First-principles data

We ran HSE06 on InAu2Bi in Pm (remark: doubtful: it relaxed to a cell whose proportions differ from the given one's by over 8%) and found that its volume is 22.9 Å³/atom.
We ran LDA on BiInSb2Se6 in R3m and found that its volume is 25.5 Å³/atom.
When ordered Mg0.25Zn0.5Cd0.25S0.25Te0.75 in Pm is calculated with HSE06, the mass per unit volume is 4.872 g/cm3, the mean nearest-neighbour distance is 2.548 angstrom, the a is 7.515 angstrom, the cell parameter along the b axis is 4.353 angstrom, the unit-cell parameter c is 7.530 angstrom and the β (conventional cell) is 109.2 deg.
We ran r2SCAN on SiZrCN in R3m and found that its DOS within ~0.2 eV of EF is 0.277 states/eV per atom and its mean carrier speed at the Fermi energy is 6.124 10⁵ m/s.
We ran PBEsol on Nb8V in I4/mmm and found that its DOS within ~0.2 eV of EF is 1.484 states/eV per atom, its polycrystalline shear modulus in the Voigt-Reuss-Hill approximation is 30.06 GPa, its isotropic Young's modulus in the Voigt–Reuss–Hill (VRH) scheme is 85.46 GPa, its single-crystal elastic constant C11 is 262.6 GPa, its single-crystal elastic constant C12 is 142.2 GPa and its single-crystal elastic constant C13 is 139.9 GPa.
When theta-MnN in I4/mmm (+1.6% biaxial strain in the (001) plane) is calculated with r2SCAN, the lattice strain perpendicular to the (001) planes is -0.777 %.
When Al4P3As in Amm2 is calculated with LDA, the volume is 20.6 Å³/atom.
When ordered Mg0.75Hg0.25O in P-6m2 is calculated with BEEF-vdW, the polycrystalline shear modulus in the Voigt-Reuss-Hill approximation is 20.58 GPa, the isotropic Young's modulus in the Voigt–Reuss–Hill (VRH) scheme is 57.72 GPa, the single-crystal elastic constant C11 is 141.5 GPa, the single-crystal elastic constant C12 is 128.7 GPa, the single-crystal elastic constant C13 is 67.16 GPa and the single-crystal elastic constant C33 is 113.5 GPa.
We ran PBEsol on KAcPb2Se4 in I4/mmm and found that its softest optical mode frequency at q = 0 (negative if unstable) is -27.45 cm⁻¹.
We ran HSE06 on Pd4AgAl5 in P4/mmm and found that its volume is 14.7 Å³/atom.
We ran PBEsol on SrAl2Te4 in Cccm and found that its softest optical mode frequency at q = 0 (negative if unstable) is 36.84 cm⁻¹, its average electronic part of the relative permittivity is 7.824, its average lattice thermal conductivity at 300 K is 1.576 W m-1 K-1, its κl,avg (300 K, no isotope scattering) is 1.589 W m-1 K-1 and its directionally averaged long-wavelength refractive index is 2.797.
When V7Ru in Im-3m is calculated with PBEsol, the softest optical mode frequency at q = 0 (negative if unstable) is 199.5 cm⁻¹, the electron-phonon coupling constant λ is 1.048 and the average distance an electron travels between collisions at 300 K is 2.234 nm.